Computed values

When La5AuSe4 (space group Immm) is calculated with r²SCAN+rVV10, the ΔHf is -2.0 eV/atom. When ThPt2 (space group I4/mmm) is calculated with DFT (r2SCAN), the ΔHf is -1.3 eV/atom. When Na2AgZnF8 (space group #2) is calculated with DFT (r2SCAN), the ΔHf is -2.1 eV/atom. When C8H6Br4 (space group #2) is calculated with r²SCAN+rVV10, the ΔHf is 0.0 eV/atom. We ran DFT (r2SCAN) on HgBeS2 (space group Pmn21) and found that its ΔHf is -0.6 eV/atom. When Ti11Rh4Pd9 (space group Cmmm) is calculated with DFT (r2SCAN), the ΔHf is -0.6 eV/atom. When Ti4CAs2N (space group #164) is calculated with DFT (r2SCAN), the ΔHf is -1.2 eV/atom. When Na3B5O9·H2O (space group #29) is calculated with DFT (r2SCAN), the ΔHf is -2.3 eV/atom. We ran r²SCAN+rVV10 on Sc2Te3 (space group P-1) and found that its ΔHf is -1.4 eV/atom. We ran r²SCAN+rVV10 on CsBaAcBr6 (space group P-31c) and found that its ΔHf is -2.3 eV/atom. We ran DFT (r2SCAN) on LaNi5P3 (space group #63) and found that its ΔHf is -0.9 eV/atom. When Li2CrTiO4 (space group #62) is calculated with r²SCAN+U, the ΔHf is -2.6 eV/atom. We ran DFT (r2SCAN) on Hf2BTe (space group #166) and found that its ΔHf is -0.8 eV/atom. When NbIr4Al5 (space group #123) is calculated with DFT (r2SCAN), the ΔHf is -0.9 eV/atom. When CaMg (space group Pm-3m) is calculated with DFT (r2SCAN), the ΔHf is -0.1 eV/atom. When C6H16Cu2N2O12 (space group #2) is calculated with r²SCAN+rVV10, the ΔHf is -0.8 eV/atom. When YNiAl2 (space group Pnma) is calculated with DFT (r2SCAN), the ΔHf is -0.7 eV/atom. We ran DFT (r2SCAN) on TiAl14 (space group P42/mnm) and found that its ΔHf is 0.0 eV/atom. When Ag(C2H6N2S)(CN) (space group P-1) is calculated with r²SCAN+rVV10, the ΔHf is -0.1 eV/atom. We ran DFT (r2SCAN) on LaIr3Zn2 (space group P6/mmm) and found that its ΔHf is -0.5 eV/atom. When C10H20N2NiS4 (space group #14) is calculated with r²SCAN+rVV10, the ΔHf is -0.1 eV/atom. When Cu2AsO4 (space group #141) is calculated with r²SCAN+U, the ΔHf is -1.0 eV/atom. When ScCoGa2 (space group #62) is calculated with DFT (r2SCAN), the ΔHf is -0.5 eV/atom. When Y2Co3Si5 (space group #15) is calculated with DFT (r2SCAN), the ΔHf is -0.7 eV/atom.